Simulation summary

| Formula | Space group | System | Theory | Result |
|---|---|---|---|---|
| TiZrTaSe6 | P3m1 | +0.75% biaxial strain in the (0001) plane | HSE06 | near-Fermi-level density of states (DOS, window half-width ≈ 0.2 eV) 0.299 states/eV per atom |
| NaLiIn₂Se₄ | I4̄ | lattice parameters set to NaLiGa₂Se₄ values | r²SCAN | computed E_g (direct) 2.247 eV |
| Sr₂Ni₃AuZn₄ | Amm2 | - | AM05 | formation energy per atom -0.2 eV atom⁻¹ |
| Zr₃MoPd₂Si₃ | Amm2 | - | PET-OMat-S (machine-learned potential) | Hill shear modulus 79.55 GPa; Young's modulus (Voigt–Reuss–Hill average) 204.4 GPa; Poisson's ratio from the Hill-averaged bulk and shear moduli 0.285; v_L (polycrystal) 5.996 km/s; speed of sound (shear waves, polycrystal) 3.289 km/s; Debye temperature derived from elastic moduli 426.9 K |